With r2SCAN, we obtain for Bi3Nb3TeO14 (space group R3, rhombohedral) a magnetization M of 0.00 μ_B/atom.